At the PBEsol level, Va$_{Si}^{0}$ (site 1 of 2) in NbSi$_2$C$_3$ [P3m1, No. 156] (periodic cell with 24 atoms) shows a mean outward shift of the defect site's first shell of neighbours of 0.227 Å and a largest shift of a host atom of 0.251 Å. According to PBE, ZrHfSe$_2$Te$_2$ [C2/m, No. 12] (remark: doubtful: it includes the strain energy of another functional's geometry) has an energy of formation of -1.1 eV/atom. According to PBE, Na2Bi2S3Te [Cm] has a bulk modulus of 32 GPa. At the PET-MAD-S 1.6 (machine-learned potential) level, Pt$_3$SrBa$_2$Sb$_3$ [R32, No. 155] shows a shear modulus (Hill average) of 22.10 GPa, a Young's modulus (Hill average) of 59.52 GPa, a highest zone-centre vibration of the computed cell of 184.6 cm⁻¹, an energy of mixing from BaPtSb and SrPtSb in the P-6m2 structure of 7.135 meV/atom, a Poisson's ratio (Hill average) of 0.347 and a longitudinal speed of sound in a polycrystal of 3.356 km/s. According to PBEsol, Ge$_{Bi}$ in In$_2$Al$_2$P$_3$Bi [Pm, No. 6] (on 1 of 4 sublattice sites) (remark: doubtful) has a net spin moment of the cell of 0.175 μB and a largest spin moment on one atom of 0.014 μB. At the r2SCAN level, the (110) surface of Cr3Si [Fm-3m] (4.0 Å film) (remark: doubtful) shows a work function of 4.7 eV. When Cr3Si (phase not stated) is measured, the work function is 3.23 eV (1400 K, thermionic emission). At the HSE06@PBE level, a (010)-oriented surface of Ga$_2$BaAs$_2$ [P2$_1$/c, No. 14] (9.9 Å thick layer) shows a computed band gap of 1.2 eV. At the PBE level, a (11-20)-oriented surface of MoPH [P-6m2, No. 187] (9.1 Å thick layer) shows a distance between the film's outermost nuclei of 8.347 Å and a shortest distance between two atoms of 1.756 Å. At the PW91 level, a (11-20)-oriented surface of AlGa$_2$P$_3$ [P3m1, No. 156] (3.8 Å thick layer) shows an electron affinity of 3.8 eV. At the PBEsol level, Pb substituting for In (next to 6 Te) in In2GaTe2Se [P3m1] (12.5% Pb) shows a density of states within about 0.4 eV of the Fermi level of 0.415 states/eV per atom. According to optB88-vdW, a two-dimensional (2D) nanosheet of 3R-niobium disulfide [R3m, No. 160] (1 layer thick) has an energy of formation of -1.2 eV/atom. According to PBE0@PBE, a sheet of SnGeS2Se2 [Pm] (2 layers) has a computed smallest direct gap of 1.610 eV.